Simulation summary

At the r2SCAN+U level, monoclinic Pr₅Fe₂O₁₂ (space group C2/m) shows a magnetic moment at the iron sites with 4f moments omitted of 3.12 μ_B.
According to DFT-r2SCAN, hexagonal Sm₃Co₁₁B₄ (space group P6/mmm) has a magnetic moment at the boron sites with 4f moments omitted of -0.03 μ_B.